DFT results

Calculations on RbPbCoCl5 in C2/c, monoclinic with r2SCAN+U+rVV10 yield an electrons per atom (filled shells, Rb 4p) of 6.0, a band centre from the valence band top (filled shells, Rb 4p) of -9.19 eV, an electrons per atom (filled shells, Pb 6s) of 2.0, a band centre from the valence band top (filled shells, Pb 6s) of -5.95 eV, an electrons per atom (filled shells, Pb 6p) of 1.2 and an electrons per atom (filled shells, Co 3d) of 7.2.